First-principles data

Ti(C2H5)Cl3 adsorbed on an aluminum-terminated γ-TiAl(110) slab by rev-vdW-DF2 → C–C bond length in the adsorbate 1.54 angstrom, longest intra-adsorbate Ti-Cl bond length 2.48 angstrom
cyclo-CH2CH2CH2CH2CH2CH2 adsorbed on W(110) by rev-vdW-DF2 → C–C bond length in the adsorbate 1.53 angstrom
Ti(N(CH3)2)2(C2H5)Cl adsorbed on Al-terminated Al3Ti(110) by rev-vdW-DF2 → C–C bond length in the adsorbate 1.54 angstrom, internal Ti-H bond length of the adsorbate 2.10 angstrom, longest intra-adsorbate Ti-N bond length 2.32 angstrom, longest intra-adsorbate C-N bond length 1.48 angstrom, internal Ti-Cl bond length of the adsorbate 2.44 angstrom
Sc(Me-amd)2 adsorbed on Al/Sc-terminated Al3Sc(111), Me-amd: N,N'-dimethylacetamidinate by rev-vdW-DF2 → C–C bond length in the adsorbate 1.50 angstrom
surface fragment Al(Me-amd)(CH3)2 on the Al/Rh-terminated (110) face of RhAl, Me-amd: N,N'-dimethylacetamidinate by rev-vdW-DF2 → C–C bond length in the adsorbate 1.51 angstrom, internal Al-N bond length of the adsorbate 2.09 angstrom
CH3CH2CH2CH3* on Ir(211) by rev-vdW-DF2 → C–C bond length in the adsorbate 1.52 angstrom, internal C-H bond length of the adsorbate 1.15 angstrom
CH3CH2CH3 adsorbed on Si-terminated IrSi(011) (axes b < a < c) by rev-vdW-DF2 → C–C bond length in the adsorbate 1.52 angstrom
Mo(C2H4)F5* on Mo(110) by rev-vdW-DF2 (remark: some starts fell apart, so it may be short-lived) → C–C bond length in the adsorbate 1.50 angstrom, longest intra-adsorbate Mo-F bond length 2.10 angstrom
AlH(Me-amd) adsorbed on Al-terminated θ-CuAl2(001), Me-amd: N,N'-dimethylacetamidinate by rev-vdW-DF2 → C–C bond length in the adsorbate 1.52 angstrom, internal Al-H bond length of the adsorbate 1.61 angstrom
CH3CH2CH3 adsorbate on the N/Ti-terminated TiN(100) facet by rev-vdW-DF2 → C–C bond length in the adsorbate 1.52 angstrom
cyclo-CH2CH2CH2CH2CH2CH2 adsorbed on Co(0001) by rev-vdW-DF2 → C–C bond length in the adsorbate 1.53 angstrom
AlH2[CH3C(NCH3)2] adsorbed on Al/Ni-terminated NiAl(110), Me-amd: N,N'-dimethylacetamidinate by rev-vdW-DF2 → C–C bond length in the adsorbate 1.50 angstrom, internal Al-H bond length of the adsorbate 1.88 angstrom
surface-bound Ta(C2H4)Br4 on aluminum-terminated Al3Ta(110) by rev-vdW-DF2 → C–C bond length in the adsorbate 1.48 angstrom
surface fragment Al(Me-amd)(CH3) on the Al/Ir-terminated (110) face of IrAl, Me-amd: N,N'-dimethylacetamidinate by rev-vdW-DF2 → C–C bond length in the adsorbate 1.49 angstrom
Ru(Me-amd) adsorbed on Al-terminated RuAl(100), Me-amd: N,N'-dimethylacetamidinate by rev-vdW-DF2 → C–C bond length in the adsorbate 1.51 angstrom
cyclo-CH2CH2CH2CH2CH2CH2 adsorbed on Cu(111) by rev-vdW-DF2 → C–C bond length in the adsorbate 1.53 angstrom
Al(Me-amd)(CH3)2 adsorbed on Ru(10-15), Me-amd: N,N'-dimethylacetamidinate by rev-vdW-DF2 (remark: some starts fell apart, so it may be short-lived) → C–C bond length in the adsorbate 1.51 angstrom
surface-bound CH3CH2CH3 on silicon-terminated TaSi2(10-12) by rev-vdW-DF2 → C–C bond length in the adsorbate 1.53 angstrom